Computed values

Pb2Mg2As2O8ClF in C2, monoclinic was studied in SCAN+rVV10 (remark: doubtful: it includes the strain energy of another functional's geometry), where its energy of mixing from PbMgAsO4F and PbMgAsO4Cl in the C2/c structure equals 10.32 meV/atom.